r²SCAN+rVV10 predicts that SiH2(NEt2)2 adsorbed on bare Mo(110) (coverage 0.65 per nm², intact) (remark: at best metastable, as a reacted form is lower in r2SCAN+rVV10) has a Bader charge on the adsorbate (net, positive for electron loss) of -0.61 e and a Δφ upon adsorption of -1.16 eV. r²SCAN+rVV10 gives atomic Cl adsorbed on bare rutile SnO2(110) (coverage 0.78 per nm²) a Bader charge on the adsorbate (net, positive for electron loss) of -0.35 e, a change in vacuum level on adsorption of 0.02 eV and a modulus of the adsorbate's Hirshfeld-projected spin magnetic moment of 0.37 Bohr magnetons.